[HSE06] CoNi4Cu3 (P2/m), +1% (001) biaxial strain (remark: doubtful): volume per atom = 12 Å³ per atom
[r2SCAN] Mg2MnWO6 (P2_1/c), AFM stacking of FM (001) layers: volume per atom = 11 Å³ per atom
[PET-OMat-S (machine-learned potential)] Y2TiNb3Ge4 (C222): volume per atom = 20 Å³ per atom
[PBEsol] Li5PTe (P4/mmm): volume per atom = 17 Å³ per atom
[r2SCAN] MgZn2S3 (P-3m1): volume per atom = 17 Å³ per atom
[PBEsol] TiCo4Ga3 (I4/mmm), external pressure of 9 GPa: volume per atom = 11 Å³ per atom
[PET-OMat-S (machine-learned potential)] Heusler TiPd2Al (Fm-3m): volume per atom = 15 Å³ per atom
[r2SCAN] PbCoS2 (P4/nmm): volume per atom = 20 Å³ per atom